DFT results

With GGA-PBE, we obtain for AlB₃N₂AsP in Cm a ΔH_f of -0.14 eV/atom.